Q: What does r2SCAN meta-GGA give for a V$_7$Ir(104) slab [I4/mmm, #139]?
A: The work function is 3.98 eV.

Task: estimate the r2SCAN meta-GGA result for an AgIrO$_2$(0001) slab [R-3m, #166].
Answer: work function 4.67 eV

Q: What does r2SCAN+rVV10 give for the (10-13) surface of Ti9S28 [P321]?
A: The work function is 5.53 eV.

Task: estimate the r2SCAN meta-GGA result for a TaFeRuAl(110) slab [F-43m, #216] (nonmagnetic calculation).
Answer: work function 4.62 eV

Task: estimate the r2SCAN meta-GGA result for a Co$_2$Pt$_6$B(331) slab [Fm-3m, #225].
Answer: work function 5.11 eV

Q: What does r2SCAN meta-GGA give for the (0001) surface of Ta36AuSi17C18 [P-6m2]?
A: The work function is 4.77 eV.

Q: What does r2SCAN meta-GGA give for a Sc$_2$Ti$_3$B$_2$C$_4$(10-10) slab [P6$_3$/mmc, #194]?
A: The work function is 3.64 eV.

Task: estimate the r2SCAN meta-GGA result for a ZrNiSb(112) slab [Pnma, #62] (nonmagnetic calculation).
Answer: work function 4.20 eV

Q: What does r2SCAN+U+rVV10 give for a Cu$_5$O$_4$Cl(101) slab [P2$_1$/m, #11]?
A: The work function is 6.24 eV.

Task: estimate the r2SCAN meta-GGA result for a UHf$_3$C$_4$(021) slab [Cmmm, #65].
Answer: work function 3.10 eV

Task: estimate the r2SCAN+rVV10 result for a Th$_2$SiC(10-14) slab [R-3m, #166].
Answer: work function 3.67 eV

Task: estimate the r2SCAN meta-GGA result for the (001) surface of BeZr2SiTe2 [P-4m2].
Answer: work function 4.70 eV

Task: estimate the r2SCAN meta-GGA result for a Ni$_2$ZnSn$_2$(11-20) slab [P-3m1, #164] (nonmagnetic calculation).
Answer: work function 4.53 eV

Q: What does r2SCAN meta-GGA give for a Hf$_5$Si$_3$N(11-22) slab [P6$_3$/mcm, #193]?
A: The work function is 3.77 eV.

Task: estimate the r2SCAN meta-GGA result for the (01-12) surface of L11 NiCu [R-3m].
Answer: work function 4.87 eV

Q: What does r2SCAN+rVV10 give for a Nb$_3$Ru(331) slab [Fm-3m, #225]?
A: The work function is 4.28 eV.